Simulation summary

According to r2SCAN, from the optical spectrum, L12 AlCu3 has a free-carrier plasma energy of 9.02 eV.

According to r2SCAN, from the optical spectrum, Hf3Te2 in #139 has a free-carrier plasma energy of 3.05 eV.

At the r2SCAN, from the optical spectrum level, ZrNb3O8 in P-4m2 shows a free-carrier plasma energy of 4.02 eV.

According to r2SCAN, from the optical spectrum, ZnSc8Hf6N15 in C2/m has a free-carrier plasma energy of 5.18 eV.

At the r2SCAN+rVV10, from the optical spectrum level, Bi3SrBa6F8 in #99 shows a free-carrier plasma energy of 3.57 eV.

At the r2SCAN, from the optical spectrum level, Ti4AlSi2N8 in #160 shows a free-carrier plasma energy of 3.66 eV.

According to r2SCAN, from the optical spectrum, Zn7Ta6 in #166 has a free-carrier plasma energy of 2.46 eV.

According to r2SCAN, from the optical spectrum, Sc4Ca6Li2O11 in #164 has a free-carrier plasma energy of 1.40 eV.

At the r2SCAN, from the optical spectrum level, CaYSi4 in I-4m2 shows a free-carrier plasma energy of 4.66 eV.

According to r2SCAN, from the optical spectrum, Ag3Ba in #51 has a free-carrier plasma energy of 4.14 eV.

According to r2SCAN+rVV10, from the optical spectrum, In4Ge4O13F in #216 has a free-carrier plasma energy of 2.46 eV.

According to r2SCAN, from the optical spectrum, AgCl2 (silver(II) chloride) in #141 has a free-carrier plasma energy of 3.44 eV.

At the r2SCAN, from the optical spectrum level, In3Pt2Li3 in #115 (wavelength: 633, thickness: 10) shows a free-carrier plasma energy of 6.60 eV.

At the r2SCAN, from the optical spectrum level, Lu3CaCO3 in #221 shows a free-carrier plasma energy of 4.30 eV.